intermetallic YMg4Au5 [P4/mmm]
functional: r2SCAN meta-GGA
worst-axis resistivity scaling figure of merit ρ0 × λ: 13.1 ×10⁻¹⁶ Ω m²

SrLaAgTe3 [C2/m]
functional: r2SCAN+rVV10
ΔEf: -1.4 eV/atom

intermetallic Mg4In3Sn [Pmma]
functional: r2SCAN meta-GGA
Im ε_inter at ħω = 3 eV: 7.2
Im ε_inter at ħω = 5 eV: 1.3

intermetallic Lu3Ru [Pnma]
functional: r2SCAN meta-GGA
worst-axis resistivity scaling figure of merit ρ0 × λ: 54.3 ×10⁻¹⁶ Ω m²

barium yttrium platinum oxide (Ba8Y3Pt4O18) [Pm-3m]
functional: r2SCAN meta-GGA
mean atomic volume: 18 Å³ per atom

Na2Ce2USe6 [C2/m]
functional: r2SCAN+rVV10
calculated min. direct gap: 0.29 eV
calculated Eg (with SOC): 0.25 eV

intermetallic Sc2Pd9In [P4/mmm]
functional: r2SCAN meta-GGA
C11: 198 GPa
C12: 140 GPa
C13: 140 GPa
C33: 195 GPa
C44: 83.0 GPa
C66: 81.8 GPa

C9H10N4S2 [P-1]
functional: r2SCAN+rVV10
convex hull distance ΔE_hull: 216 meV per atom
atomization energy per atom: 4.72 eV/atom
density: 1.54 g/cm3

Bi3(TeO6)(BO3) [P63]
functional: r2SCAN shifted to the HSE06 gap with spin–orbit coupling
long-wavelength limit of the optical refractive index n∞: 2.20
high-frequency relative permittivity: 4.83
RI at 589 nm: 2.29
birefringence in the long-wavelength limit: 0.020
birefringence value (Δn) at λ = 589 nm: 0.030
V-number: 18

intermetallic Cu5Ga [C2/m]
functional: r2SCAN meta-GGA
smallest copper–copper separation d_min: 2.52 Å
nearest-neighbour bond length d(Cu–Ga): 2.55 Å

thallium samarium dysprosium sulfide (Tl3Sm2DyS6) [C2/m]
functional: r2SCAN+rVV10 shifted to the HSE06 gap
remark: 4f levels left out
calculated absorption onset energy minus bandgap: 0.85 eV
direct absorption edge (α = 10 μm⁻¹): 3.71 eV
direct absorption coefficient at 589 nm: 0.00 per μm
maximum theoretical PV efficiency for a 0.5-micrometer-thick absorber (direct absorption only): 2.7 %

La3Sb2Se [P-3m1]
functional: r2SCAN+rVV10
La 5d electron count per atom (filled states): 2.0
centre of gravity of the occupied La 5d states with respect to the Fermi energy: -2.82 eV
La 4f electron count per atom (filled states): 0.2
centre of gravity of the occupied La 4f states with respect to the Fermi energy: -1.97 eV
Sb 5s electron count per atom (filled states): 1.5
centre of gravity of the occupied Sb 5s states with respect to the Fermi energy: -9.06 eV